formula  symmetry  method  calculated least direct gap [eV]  calculated band gap with spin-orbit coupling [eV]  density [g/cm³]  energy above competing phases [meV/atom]  experiment
Cu2ZnSiTe4  I-4  HSE06 hybrid DFT  1.55  1.20  5.63  -11  Cu2ZnSiTe4 (stannite, I-42m): band gap = 1.47 eV (300 K, direct), density = 5.77 g/cm³ (300 K, X-ray)